* WSi2 (space group I4/mmm), isolated 0.68 nm thick (110) slab, 3 atomic layers, with 5.6 O atoms/nm² adsorbed in an ordered layer on the top face: PBEsol on rescaled r²SCAN geometries electronic density of states D(EF) per atom of the conducting material 0.729 states/(eV atom)
* NiSi (space group Pnma), Ge randomly substituted for Si, 12.0 per 100 lattice sites, or 24% of the Si sites: DFT (PBEsol) N(EF) 0.28 states/(eV atom)
* AlMo3 (space group Pm-3n), isolated 0.46 nm thick (111) slab, 7 atomic layers, both faces Al-terminated: PBEsol + non-self-consistent spin-orbit coupling on rescaled r²SCAN geometries N(EF) 0.986 states/(eV atom)
* Ta2N (space group P-3m1), Al randomly substituted for Ta, 6.1 per 100 lattice sites, or 9% of the Ta sites: LDA on PBEsol geometries N(EF) 0.38 states/(eV atom)
* CoSi2 (space group Fm-3m), H atoms randomly occupying interstitial sites, 2.9 per 100 lattice sites: LDA on PBEsol geometries N(EF) 0.30 states/(eV atom)
* NbSi2 (space group P6222), vacancies created by randomly removing Si atoms, 3.2 per 100 lattice sites, or 5% of the Si sites: DFT (PBEsol) N(EF) 0.36 states/(eV atom)
* ZrN (space group Fm-3m), randomly placed C atoms on N sites, 12.0 per 100 lattice sites, or 24% of the N sites: LDA on PBEsol geometries N(EF) 0.30 states/(eV atom)
* amorphous Al3Li, melt-quenched: DFT (PBEsol) (remark: a learned potential made the glass) electronic density of states at the Fermi energy 0.37 states/(eV atom), energy above the Pm-3m crystal 0.103 eV/atom
* Ir (space group Fm-3m), isolated 3.11 nm thick (111) slab, 14 atomic layers, with 7.8 H atoms/nm² adsorbed in an ordered layer on the top face: RPBE on rescaled r²SCAN geometries electronic density of states D(EF) per atom of the conducting material 1.08 states/(eV atom)
* Ta (space group Im-3m), isolated 0.48 nm thick (111) slab, 5 atomic layers: RPBE on rescaled r²SCAN geometries (remark: functionals differ widely on its moments) N(EF) 1.21 states/(eV atom)
* AlRu (space group Pm-3m), C atoms randomly occupying interstitial sites, 11.8 per 100 lattice sites: LDA on PBEsol geometries N(EF) 0.33 states/(eV atom)
* HfN (space group Fm-3m), randomly placed O atoms on N sites, 5.8 per 100 lattice sites, or 12% of the N sites: r²SCAN on PBEsol geometries N(EF) 0.29 states/(eV atom)
* TaN (space group Fm-3m), O randomly substituted for N, 5.8 per 100 lattice sites, or 12% of the N sites: LDA on PBEsol geometries (remark: the perfect host distorts too; many defects may have changed form on relaxing; a cell changed shape, which a film might not allow; not fully relaxed) N(EF) 0.31 states/(eV atom)
* NiSi2 (space group Fm-3m), free-standing 0.62 nm thick (111) film, 6 atomic layers, both faces Si-terminated and cut 0.78 Å above the next Ni layer, with 8 N atoms/nm² adsorbed in an ordered layer on the top face: DFT (r2SCAN) (remark: the adsorbed layer is unstable against desorbing as molecules) electronic density of states D(EF) per atom of the conducting material 0.245 states/(eV atom)
* Nb (space group Im-3m), free-standing 1.17 nm thick (110) film, 5 atomic layers: PBEsol + non-self-consistent spin-orbit coupling on rescaled r²SCAN geometries N(EF) 1.31 states/(eV atom)
* VAl3 (space group I4/mmm), anti-site disordering, D022 structure, long-range order parameter 0.00, where 1 is ordered and 0 random: r²SCAN on PBEsol geometries (remark: run without spin, though such a defect may be magnetic; a cell changed shape, which a film might not allow) N(EF) 0.54 states/(eV atom), per-atom energy increase over the pristine crystal 0.217 eV atom⁻¹
* AlNi (space group Pm-3m), isolated 3.04 nm thick (110) slab, 15 atomic layers, with 8.6 F atoms/nm² adsorbed in an ordered layer on the top face: DFT (r2SCAN) electronic density of states D(EF) per atom of the conducting material 0.409 states/(eV atom)
* ScAl3 (space group Pm-3m), isolated 1.3 nm thick (110) slab, 9 atomic layers, both faces Al-terminated: RPBE on rescaled r²SCAN geometries N(EF) 0.461 states/(eV atom)
* Ru (space group P63/mmc), isolated 0.43 nm thick (0001) slab, 2 atomic layers: DFT (r2SCAN) N(EF) 1.03 states/(eV atom)
* NbAs (space group I41md), isolated 1.21 nm thick (100) slab, 7 atomic layers: RPBE on rescaled r²SCAN geometries (remark: functionals differ widely on its moments) N(EF) 0.503 states/(eV atom)
* AlIr (space group Pm-3m), freestanding 0.83-nm-diameter nanowire oriented along the [100] direction, 12 atoms per repeat, as Al6Ir6: DFT (r2SCAN) N(EF) 0.383 states/(eV atom)
* Ag (space group Fm-3m), isolated 0.71 nm thick (111) slab, 3 atomic layers: PBEsol + non-self-consistent spin-orbit coupling on rescaled r²SCAN geometries N(EF) 0.292 states/(eV atom)
* MoSi2 (space group I4/mmm), free-standing 0.78 nm thick (001) film, 6 atomic layers, both faces Si-terminated and cut 1.29 Å above the next Mo layer, with 9.7 H atoms/nm² adsorbed in an ordered layer on the top face: DFT (r2SCAN) electronic density of states D(EF) per atom of the conducting material 0.596 states/(eV atom)
* TiSi2 (space group Fddd), O atoms randomly occupying interstitial sites, 6.2 per 100 lattice sites: LDA on PBEsol geometries (remark: the interstitials may not be on their most stable site) N(EF) 0.33 states/(eV atom)